| Crystal | Space group | Case | Functional | Result |
|---|---|---|---|---|
| rhombohedral Ti3Ru4In | R-3m | - | DFT (r2SCAN) | lightness (L*) 81; color coordinate a* 0.00; CIELAB b* 0.00; C* (CIELAB color) 0.00 |
| orthorhombic ScRuB4 | Cmmm | Mössbauer hyperfine parameters of 99Ru | DFT (r2SCAN) | isomer shift (IS) at the Ru site relative to Ru metal -0.20 mm/s; Ru quadrupole interaction eQV_zz 0.20 mm/s; principal EFG component V_zz at the Ru site 2.62 ×10²¹ V/m²; η_Q(Ru) 0.26 |
| triclinic Cs3PuS3 | P-1 | - | r2SCAN+rVV10 | net magnetic moment μ 0.0 Bohr magnetons per atom |
| orthorhombic LaMgIrIn3 | Pmma | - | DFT (r2SCAN) | R at λ = 450 nm 51 %; R at λ = 550 nm 60 %; R at λ = 633 nm 58 %; R at λ = 650 nm 58 % |
| triclinic Mn2(CO3)3 | P1 | - | hybrid DFT (HSE06) | calculated bandgap energy 2.4 eV |
| KAg2F6 | P4/mmm | - | DFT (r2SCAN) | shortest Ag–F distance 2.05 Å; shortest K–F distance 2.86 Å |
| triclinic C6H8BaN6O8 | P-1 | - | r2SCAN+rVV10 | principal EFG component V_zz at the Ba site -7.40 ×10²¹ V/m²; η_Q(Ba) 0.58; magnitude of C_Q(Ba) 42.2 MHz; highest-frequency Ba NQR line 22.3 MHz |
| tetragonal Cs2NpCl4F2 | I4/mmm | - | r2SCAN+U | principal EFG component V_zz at the Cs site -2.14 ×10²¹ V/m²; η_Q(Cs) 0.00; magnitude of C_Q(Cs) 0.178 MHz; highest-frequency Cs NQR line 0.038 MHz; principal EFG component V_zz at the Cl site 3.07 ×10²¹ V/m²; η_Q(Cl) 0.32 |
| orthorhombic RbP | Pnma | - | r2SCAN+rVV10 | real dielectric function ε_1(633 nm) 2.9; Im(ε) at 633 nm 1.5 |
| ErMn2Si2 | I4/mmm | - | DFT (r2SCAN) | partial DOS of Er 5d states at E_F per eV and Er atom 0.30; partial DOS of Mn 3d states at E_F per eV and Mn atom 0.59; partial DOS of Si 3p states at E_F per eV and Si atom 0.10 |
| Ni4ZnIn | C2/m | - | DFT (r2SCAN) | second-order elastic constant C46 -4.6 GPa |
| trigonal Ba3Ga2HfO8 | P-3m1 | - | r2SCAN shifted to the HSE06 gap | photon energy at which the direct absorption coefficient reaches 1 μm⁻¹ 5.51 eV; calculated absorption onset relative to the band gap 0.09 eV; photon energy at which the direct absorption coefficient reaches 10 μm⁻¹ 6.32 eV; direct absorption coefficient at 589 nm 0.00 per μm; photovoltaic efficiency limit of a 0.5 μm film from direct optical transitions 0.0 % |